Simulation summary

r2SCAN predicts that a nitrogen atom occupying an oxygen lattice site (site 4 of 5) in Mg1 O5 Zn4 [R3m, #160] (20% N) (remark: doubtful: the moment doesn't fit the electron count, so bands are partly filled on this k-mesh) has a net spin moment of the cell of 0.526 μB and a largest spin moment on one atom of 0.330 μB.

r2SCAN predicts that a neutral missing germanium atom (site 3 of 4) in Ge1 Si1 [R3, #146] (48-atom cell) (remark: doubtful) has a net spin moment of the cell of 0.250 μB and a largest spin moment on one atom of 0.031 μB.

PBEsol predicts that I substituting for Se (site 2 of 3) in Y3CuSiSe7 [P63] (1 in 14) (remark: doubtful) has a net spin moment of the cell of 0.375 μB and a largest spin moment on one atom of 0.052 μB.

vdW-DF-C09 predicts that a neutral selenium-on-tungsten antisite (site 1 of 3) in Re1 S4 Se4 W3 [Pmm2, #25] (24-atom cell) (remark: doubtful: the smearing may have much effect on the result) has a net spin moment of the cell of 0.001 μB and a largest spin moment on one atom of 0.000 μB.

r2SCAN+rVV10 predicts that a manganese atom occupying a silicon lattice site (site 1 of 7) in 21R-SiC (3.57% Mn) has a net spin moment of the cell of 3 μB and a largest spin moment on one atom of 2.824 μB.

vdW-DF2 predicts that an arsenic atom occupying a selenium lattice site in Pb4 S3 Se1 [P-1, #2] (1 in 4) (remark: doubtful) has a net spin moment of the cell of 0.168 μB and a largest spin moment on one atom of 0.032 μB.

r2SCAN+rVV10 gives Ru substituting for Ga (site 2 of 2) in CaGa4O7 [C2/c] (1 in 16) a net spin moment of the cell of 1 μB.

mBEEF predicts that a silver atom occupying a cadmium lattice site in alpha-UCdO4 (1 in 4) has a net spin moment of the cell of 1 μB and a largest spin moment on one atom of 0.453 μB.